Simulation summary

Within PBEsol on r²SCAN geometries, vacancy-mediated aluminum diffusion in N₂TaTi (I4₁/amd) (alloy with ordered site occupancy, diffusing atom at a N lattice site, forming a pair with a missing N atom) (remark: not checked against measurements) is found to have a solute–vacancy binding energy (positive = attractive) of 0.98 eV.
Within r²SCAN+rVV10, one Kr atom in vitreous Si₄O₅N₂ (energetically preferred site in one glass model, centered 3.17 Å from the nearest atom of the unperturbed network, closest approach Kr–O at 3.21 Å) (remark: not checked against measurements; a learned potential made the glass) is found to have a gas insertion energy E_ins (w.r.t. the free gas, negative for binding) of -0.29 eV and a vibrational zero-point contribution to the solution energy E_sol of 0.01 eV.
Si (Fd-3m) (under [221] uniaxial tensile stress) was studied in DFT-r2SCAN, where its elastic modulus E in the small-strain limit equals 184 GPa.
Substitutional magnesium on the zinc site adjacent to a zinc monovacancy (Mg_Zn–V_Zn) in wurtzite OZn (charge -1, spin 1/2, about Cs symmetry, nucleus: Zn with 4 O at 1.96 to 1.99 Å, 3.56 Å from the atom with the most spin, mean of 2 alike) was studied in PBEsol on HSE06 geometries (remark: the isotropic part lacks core polarization), where its isotropic part of the zinc-67 hyperfine coupling equals -1.88 MHz and its axial hyperfine parameter b(⁶⁷Zn) (where A∥ = a + 2b) equals -0.02 MHz.
interstitial Al in H-free amorphous SiOC at 9% C (in the +2 charge state, mean over the most stable site of each cell) was studied in DFT-r2SCAN (remark: the glass is a bond-switching model), where its Bader effective charge of Al, positive for electron loss equals 2.08 e and its total magnetization equals 1 Bohr magnetons.
Lu on Si's site in LuSi (Cmcm) was studied in DFT-r2SCAN, where its relaxation volume in a 192-site supercell equals 18.4 Å3, its shortest defect–Si distance equals 2.69 angstrom, its Δr(Lu), displacement of the defect atom from the site centre equals 0.20 angstrom and its Q_Bader(Lu), defect atom equals 0.07 e.
Within r²SCAN+rVV10, wurtzite ZnO with Be on 25% of the cation sites ((0001) film at 0% biaxial strain, one quasi-random Zn36Be12O48 cell) is found to have a crystal volume per cation-sublattice site of 20.55 Å3, a ratio of lattice constants c/a of 1.611, a mean u parameter of 0.3802 and an average in-plane stress (positive = tensile, negative = compressive) of 0.0 GPa.
A neutral C atom on Si's site in clean Si(001)-2×1, calculated in a cell of four dimers (simulation cell of area 1.18 nm²) was studied in r²SCAN+rVV10 (remark: its k-points omit Γ, so the gap may be too wide), where its highest occupied level of the slab (with C in the sixth atomic layer, relative to vacuum) equals -5.34 eV, its lowest unoccupied level of the slab (with C in the sixth atomic layer, relative to vacuum) equals -4.87 eV, its highest occupied level of the slab (with C in the ninth atomic layer, relative to vacuum) equals -5.34 eV and its lowest unoccupied level of the slab (with C in the ninth atomic layer, relative to vacuum) equals -4.88 eV.
polar orthorhombic (Pca21) ZrO2 with Sr on 6.25% of the cation sites and compensating vacancies on 3.12% of the O sites ((001) film at +2% biaxial strain, one quasi-random Zr30Sr2O62 cell, single domain, axis 1 the long one and 3 along the polarization as counted from fluorite) was studied in DFT-PBEsol (remark: not checked against measurements), where its effective piezoelectric coefficient d33,f of a clamped film along the film normal equals -6.69 pm/V.
TiI₄ adsorbate on a bare α-Al₂O₃(0001) slab (0.73 intact molecules per nm²) was studied in rev-vdW-DF2//r²SCAN+rVV10 (remark: not checked against measurements; partly dissociated, with a bond stretched by over 18%; at best metastable, as a reacted form is lower in r2SCAN+rVV10), where its E_ads (negative for stable adsorption) equals -2.84 eV.
Within r²SCAN-D4//PBE0-D3(BJ), the gas-phase reaction IrCl(CO)3 → Ir(CO)3 + Cl (remark: not checked against measurements) is found to have a reaction enthalpy at 298 K of 378.4 kJ/mol.
Within DFT-PBEsol, the migration of a lattice Cu atom into a neighboring V_Cu site in Cu (Fm-3m) (jump vector (0, 0.5, 0.5) in fractional coordinates, jump length 2.53 Å) (remark: not checked against measurements) is found to have an activation barrier for the jump of 0.78 eV.
Al–Me-amd bond scission in Al(Me-amd)I2* to AlI₂* + Me-amd* on the Al/Ir-terminated IrAl(110) slab (Me-amd: N,N'-dimethylacetamidinate) was studied in harmonic transition-state theory on RPBE//rev-vdW-DF2 (remark: an adsorbate has partly split), where its base-10 logarithm of the forward reaction rate constant in s⁻¹ at 200 °C equals 10.9, its base-10 logarithm of the forward reaction rate constant in s⁻¹ at 300 °C equals 11.3 and its base-10 logarithm of the forward reaction rate constant in s⁻¹ at 400 °C equals 11.5.
Within r²SCAN+rVV10, Bi-doped polar orthorhombic HfO₂ (Pca2₁) with Bi on 6.25% of cation sites and charge-compensating vacancies on 1.56% of O sites (unstressed, disorder represented by a single Hf₃₀Bi₂O₆₃ quasirandom cell) is found to have an average Born effective charge of Bi of 4.59 e, an average Born effective charge of Hf of 5.21 e and an average Born effective charge of O of -2.63 e.
one F atom replacing one O atom in amorphous In-Ga-Zn oxide (In:Ga:Zn atomic ratio 2:2:1) (at an O site originally bonded to In at 2.12 Å, Zn at 2.13 Å, In at 2.19 Å, In at 2.25 Å, Fermi level at the conduction band minimum, against ½F2 and ½O2) was studied in DFT-HSE06 (remark: a learned potential made the glass; not checked against measurements; one site in one model), where its E_form, charge state +1 equals -1.49 eV.
Within DFT-r2SCAN, a Zn vacancy with added 2 H near the interface of amorphous Al₂O₃ on amorphous InGaZn₄O₇ (2.4 Å into the a-InGaZn₄O₇ from interface 1) (remark: one site in one model; one charge is only metastable; the glass itself may hold the carrier; the same calculation in HSE06 missed its lab check) is found to have a defect level (+1/0) above EV of a-InGaZn₄O₇ of -0.54 eV.
A Si atom (bonded to 2 H and 2 N, and to Si of the surface) of intact adsorbed SiH2(NEt2)2 on clean C54-TiSi₂(001) (adsorption density 0.64 nm⁻²) was studied in r²SCAN on r²SCAN+rVV10 geometries (remark: the thin slab distorts; the surface is metastable, as it has a lower form; partly dissociated, with a bond stretched by over 18%), where its ground-state QTAIM charge of Si equals 1.97 e, its q_Bader(Si) with the core hole (hole charge included) equals 1.00 e and its Bader electrons gained by the adsorbate upon core-hole creation (overestimates the charge transfer) equals 1.01.
O-site vacancy in the amorphous phase of In₂O₃ (sample #1, 180 atoms) was studied in HSE06 + transition-state theory with r²SCAN prefactors (remark: a learned potential made the glass; not checked against measurements; corrected for the glass's own relaxation; a lower path may be missing), where its log10 of the defect diffusion coefficient in cm²/s for charge state +2 at 100 °C equals -13.1, its log10 of the defect diffusion coefficient in cm²/s for charge state +2 at 200 °C equals -10.7, its log10 of the defect diffusion coefficient in cm²/s for charge state +2 at 300 °C equals -9.1 and its log10 of the defect diffusion coefficient in cm²/s for charge state +2 at 400 °C equals -8.0.
Within ωB97M-V//ωB97X-D3(BJ), the gas-phase dissociation BCl2(NMe2)⁺ → BCl(NMe2) + Cl⁺ (remark: not checked against measurements) is found to have a 0 K dissociation energy of 9.13 eV.
the Al-rich antiphase boundary on (1 0 1) with displacement vector 1/2[1 -1 0] in L12 Al3Li was studied in DFT-r2SCAN, where its distance from the center of the largest interstitial hole to the nearest nucleus equals 2.00 angstrom.
GaAs (F-43m) (in shear on (110) along [1-10], other stresses relaxed) was studied in DFT-r2SCAN, where its interatomic distance of the most elongated Ga-As neighbor pair at 17.5% applied shear strain equals 2.470 angstrom, its interatomic distance of the most elongated Ga-As neighbor pair at 21% applied shear strain equals 2.476 angstrom, its interatomic distance of the most elongated Ga-As neighbor pair at 24.5% applied shear strain equals 2.483 angstrom, its interatomic distance of the most elongated Ga-As neighbor pair at 28% applied shear strain equals 2.489 angstrom, its interatomic distance of the most elongated Ga-As neighbor pair at 31.5% applied shear strain equals 2.495 angstrom and its interatomic distance of the most elongated Ga-As neighbor pair at 35% applied shear strain equals 2.502 angstrom.
Within ωB97M-V/SMD//B3LYP-D4, the aqueous reaction of water with the SiGe model cluster Si(GeH₃)₃-GeH₃ that breaks the Si–Ge bond (adduct-free direct route in pure H₂O, 3 explicit waters in addition to the reactants) (remark: this method missed its lab check; no saddle was found, so a constrained structure stands in for it) is found to have an electronic energy of the first transition state relative to the separated reactants (Si-O forms, Si-Ge breaks and H transfer) of 97.2 kJ/mol.
Within DFT-PBEsol, cation-codoped polar orthorhombic ZrO₂ containing Al (6.25% of cation sites) and Ta (6.25% of cation sites) (zero stress, single Zr₂₈Al₂Ta₂O₆₄ SQS cell, homogeneous polarization switching with polar and spacer layers interchanged) (remark: not checked against measurements) is found to have an E_reversed − E_initial (dopants fixed in place) of 8.6 meV per formula unit and a Ps = ΔP/2 along the c axis of 48.4 μC/cm².
the reaction cyclo[C(C)CHCHC(CC)CHCH]* + O* → cyclo[C(C)CCHC(CC)CHCH]* + OH* on Ru(0001) was studied in rev-vdW-DF2 (remark: the barrier may be too low, as DFT didn't follow the whole path), where its C-H bond length in the transition state (breaking bond) equals 2.46 angstrom, its d(H–O) at the transition state for the incipient bond equals 0.98 angstrom, its magnitude of the TS imaginary frequency with the slab atoms held fixed equals 141 cm⁻¹, its q_Bader(ads) at the TS equals -2.15 e and its ZPE correction to the forward barrier equals -0.09 eV.
Within ωB97M-V//ωB97X-D3(BJ), gaseous PH2 (name: phosphorus dihydride) is found to have a weight of P-centered 3p orbitals in the vertical-ionization hole orbital of 99 % and an RMS radius of the orbital vacated by vertical ionization of 1.4 angstrom.
Interstitial Au in MoSi2 (I4/mmm) was studied in PBEsol on r²SCAN geometries (remark: not checked against measurements; may not be converged with the cell's size), where its Au defect formation energy (reference: elemental bulk Au) equals 5.77 eV.
gaseous SeH(vinyl) (name: hydrido(vinyl)selenium) was studied in r²SCAN-D4//ωB97X-D3(BJ) (remark: not checked against measurements), where its IE_v equals 8.50 eV and its adiabatic IE equals 8.40 eV.
Within r²SCAN+rVV10, an m-ZrO₂ (001) slab in vacuum (P21/c, 6 cation layers) (O → 2 F substitution, 1 per 27 Å² on each side) (remark: not checked against measurements) is found to have an average bond distance in metal layer 1 counting inward from the surface (mean of top and bottom) of 2.093 angstrom, an average bond distance in metal layer 2 counting inward from the surface (mean of top and bottom) of 2.144 angstrom and an average bond distance in metal layer 3 counting inward from the surface (mean of top and bottom) of 2.143 angstrom.
the decomposition of chemisorbed or physisorbed CH₂OH to surface-bound HCHO and H on Al/Ni-terminated NiAl(110) was studied in harmonic transition-state theory on rev-vdW-DF2 (remark: this method missed its lab check on barriers), where its base-10 logarithm of the forward reaction rate constant in s⁻¹ at 200 °C equals 9.2, its base-10 logarithm of the forward reaction rate constant in s⁻¹ at 300 °C equals 9.8, its base-10 logarithm of the forward reaction rate constant in s⁻¹ at 400 °C equals 10.3 and its log10 of the site-normalized backward rate constant in s⁻¹ at unit coverages, 300 °C equals 5.0.
Within B2GP-PLYP-D3(BJ)//ωB97X-D3(BJ), the gas-phase DI channel e⁻ + SnHI → 2e⁻ + SnI⁺ + H (remark: not checked against measurements) is found to have a thermodynamic energy threshold E_thr at 0 K of 9.31 eV.
Within DFT-HSE06, Cr on Hf's site in monoclinic HfO2 (P21/c) (charge -2, spin 2, about C1 symmetry, nucleus: Hf with 7 O at 2.04 to 2.28 Å, 3.48 Å from the atom with the most spin, mean of 2 alike) (remark: hardly checked against measurements for such a metal; the isotropic part lacks core polarization) is found to have a smallest-magnitude principal value of the ¹⁷⁷Hf hyperfine tensor of 1.41 MHz, an intermediate-magnitude principal value of the ¹⁷⁷Hf hyperfine tensor of 1.46 MHz and a ¹⁷⁷Hf HFC principal value Aii (greatest in magnitude) of 1.71 MHz.
A Zn atom (neighbours O at 1.87, 1.92 and 2.00 Å; nearest metal In at 2.81 Å; 2.88 Å from the defect) at an O vacancy holding one H (charge 0; as H on metal; the missing O was bonded to 2 In and 1 Zn; nearest metals In at 2.3 Å, Zn at 2.5 Å, Zn at 2.6 Å, In at 2.7 Å and In at 2.8 Å) in amorphous In-Zn oxide (In:Zn = 1:5) was studied in LAK on r²SCAN geometries (remark: a learned potential made the glass; the structure isn't a minimum in HSE06; this form is never the stable one in HSE06), where its spin-up minus spin-down s-electron count in the atomic PAW sphere equals 0.032 electrons, its l = 1 projected spin population in the atom's PAW augmentation sphere equals 0.055 electrons and its local d spin magnetization in the PAW sphere equals 0.015 electrons.